[PBEsol (partly with r2SCAN force constants) + T-matrix and Boltzmann transport] 4H-SiC (P63mc), Rh on C's site, 4H polytype, quasi-cubic (k) C site, charge -1, Rh relaxed off the site, no free-carrier scattering, 1e20 defects/cm³, averaged over directions (remark: the same calculation in r2SCAN missed its lab check on dopants that give free carriers; the defect's scattering is probably a little low; from a small supercell, whose images affect the defect strongly): 300 K lattice thermal conductivity with phonon MFPs boundary-limited to 20 nm = 22.4 W/m-K, 300 K lattice thermal conductivity with phonon MFPs boundary-limited to 100 nm = 42.6 W/m-K, 300 K lattice thermal conductivity with phonon MFPs boundary-limited to 1000 nm = 65.7 W/m-K